First-principles data

Calculations on a neutral Cu vacancy defect (site 3 of 10) in Cu19Ag [P-1, triclinic] (periodic cell with 40 atoms) with PBEsol yield a density of states within about 0.4 eV of the Fermi energy of 0.299 states/eV per atom.
With r2SCAN, we obtain for a neutral S vacancy defect in Ti4SiC2S [P-6m2, hexagonal] (32-atom supercell, referenced to the pure elements) a formation energy of 3.74 eV.
Calculations on a ReAcMgO6(11-20) slab [P312, trigonal] (7.9 Å thin film) with revTPSS yield an EA of 5.04 eV.
Calculations on Heusler HfCu2Al [Fm-3m] with optB88-vdW yield a density of states within about 0.4 eV of the Fermi energy of 0.293 states/eV per atom.
With r2SCAN, we obtain for a Pd2YSi(10-10) slab [P63/mmc, hexagonal] (14.7 Å thin film) a density of states within about 0.2 eV of the Fermi energy of 0.453 states/eV per atom.
With TASK, we obtain for an In8ZnAg3(111) slab [Pm-3m, cubic] (3.8 Å thin film) a vacuum work function of 3.83 eV.
With r2SCAN, we obtain for Ca replacing Ru in C54 Al2Ru (substitution level 1/8) a lattice parameter along the a axis of 4.805 Å, a unit-cell parameter b of 8.152 Å, a cell length c of 8.896 Å, an avg. dopant–NN distance (10 neighbors) of 2.812 Å and a volumetric strain based on volume per atom of 5.639 %.
With PBEsol, we obtain for ordered Sc0.5In0.25Al0.25N [P4/mmm, tetragonal] a formation enthalpy of -1.20 eV/atom.
Calculations on N replacing O (5-fold site) in FeRb3O3 [C2/m, monoclinic] (substitution level 1/12) with HSE06 yield a lattice parameter along the a axis of 7.393 Å, a unit-cell parameter b of 11.62 Å, a cell length c of 6.858 Å, an avg. dopant–NN distance (2 neighbors) of 1.892 Å and a volumetric strain based on volume per atom of 0.110 %.
With PBEsol, we obtain for Ta substituting for Mo (site 1 of 2) in Mg3MoO6 [R-3] (1 in 4) a total spin moment per cell of 1 μ_B and a maximum spin magnetic moment on a single atom of 0.068 μ_B.
Calculations on Mo5Hf5Ge6 [P321, trigonal] with HSE06 yield a density of states within about 0.4 eV of the Fermi energy of 0.472 states/eV per atom.
Calculations on a neutral Ni vacancy defect (next to 4 Se and 2 Te) in a sheet of ordered NiTe0.5Se1.5 (periodic cell with 36 atoms) with r2SCAN yield a density of states within about 0.4 eV of the Fermi energy of 0.443 states/eV per atom.